DFT results

According to HSE06 hybrid DFT, Ga₂GeTe [I4̄2d, #122] (carriers: electrons) has a HSE06 electron effective mass along the lightest direction of 0.06 m₀, a HSE06 conduction-band effective mass in the heavy-mass direction of 0.06 m₀, an n-type DOS effective mass md* at the HSE06 level of 0.06 m₀, an assured conduction-band density of states effective mass at the HSE06 level of 0.06 m₀, a HSE06 Fermi surface complexity factor for electrons of 0.9 and an assured n-type complexity factor calculated with the HSE06 hybrid functional of 0.9.